{"compound": "YScN2", "space_group": "P4/mmm", "method": "PET-OMAD-S (machine-learned potential)", "remark": "doubtful: the cell and its end members may not have kept one structure", "mixing energy relative to ScN and YN in the Fm-3m structure [meV atom⁻¹]": 89.43}